Computed values

With PBEsol on r2SCAN geometries, we obtain for oxygen interstitial at a coherent twin boundary (CTB) lying on (112) in elemental tantalum in Im-3m, no. 229 (after in-plane rigid-body translation from the ideal configuration) (remark: not checked against measurements; may be too low, as whole planes slid; may not be converged with the cell's size) an E$_{seg}$ at the most favorable fault site, negative for attraction to the fault of -0.416 eV.

With RPBE on rescaled rev-vdW-DF2 geometries, we obtain for one Nb-for-Si substitution 1.5 Å deep in IrSi(011) with Si termination (indices refer to a cell with b < a < c) (remark: the same calculation in rev-vdW-DF2 missed its lab check on pure metals; a whole plane shifted sideways, so it may depend on the slab's size; reference state: a whole plane shifted sideways, so it may depend on the slab's size) an impurity segregation energy, E(this site) − E(same site type 4.5 Å deep) of 0.08 eV.

With r2SCAN (VASP), we obtain for O occupying the C lattice site at a (4,4)-type quadruple Shockley fault lying in the (0001) plane of carborundum in P6$_3$mc, no. 186 (polytype 4H, Zhdanov numbers along the outward normal of the Si face, net charge 0) (remark: not checked against measurements; a lower structure may be missing) a stacking-fault segregation energy (site closest to the fault plane, bulk k-site reference, negative if favorable) of 0.058 eV and a segregation energy at the most favorable site near the fault (relative to the bulk cubic site, negative if bound) of -0.269 eV.

With PBEsol on r2SCAN geometries, we obtain for S replacing Hf at the I$_2$ fault, (0001) plane, in hafnium metal in P6$_3$/mmc, no. 194 (remark: not checked against measurements; the defect leaves one of the sites that were tried; a lower structure may be missing) a segregation energy at the site closest to the fault plane (negative = bound) of -0.730 eV.

With PBEsol on r2SCAN geometries, we obtain for Co on Zr's site at the coherent twin boundary through the cations on (111) in ZrN in Fm-3m (remark: not checked against measurements; the reference site may not be converged; this method finds another magnetic state) a segregation energy at the site closest to the fault plane (negative = bound) of -0.126 eV and a segregation energy on the site near the fault that is lowest in r2SCAN but not in this method, negative if bound of 0.007 eV.

With BEEF-vdW on rescaled rev-vdW-DF2 geometries, we obtain for the ScSi(010) slab with one Zr atom substituted at the Si site 2.1 Å below its Sc-terminated surface (axis convention c < a < b, Zr does not stay on the substitutional site) (remark: the same calculation in rev-vdW-DF2 missed its lab check on pure metals; a host atom moved far off its site; reference state: run without spin, though it may be magnetic) an impurity segregation energy, E(this site) − E(same site type 5.4 Å deep) of -0.69 eV.

Calculations on Nb in place of one Ti atom 2.2 Å below the TiN(100) surface with RPBE on rescaled rev-vdW-DF2 geometries (remark: the same calculation in rev-vdW-DF2 missed its lab check on pure metals; run without spin, though it may be magnetic; reference state: run without spin, though it may be magnetic) yield an impurity segregation energy, E(this site) − E(same site type 4.2 Å deep) of -0.02 eV.